Calculated properties

[r2SCAN+D3] SbSe2 in C2/m, orbitals: Sb Se: Sb p-projected share of the lowest unoccupied states of the isolated monolayer = 57 %, Se s-orbital character of the CBM in the freestanding monolayer = 6 %, Se p-projected share of the lowest unoccupied states of the isolated monolayer = 31 %